{"compound": "Cs2Cd2ZnSnSb4", "space_group": "P42/mcm", "system": "no spin", "method": "HSE06", "density ρ [g/cm^3]": 5.50}